DFT results

With DFT-HSE06, we obtain for a defect pair of iron substituting for gallium and a vacancy on the nitrogen sublattice in gallium nitride (charge +1, spin 5/2, about Cs symmetry, nucleus: Ga with 4 N at 1.94 to 1.95 Å, 3.2 Å from the atom with the most spin) (remark: the isotropic part lacks core polarization) a principal value of A(⁶⁹Ga) closest to zero of 10.9 MHz, an intermediate-magnitude principal value of the ⁶⁹Ga hyperfine tensor of 11.6 MHz and a gallium-69 hyperfine parameter along the principal axis of strongest coupling of 15.0 MHz.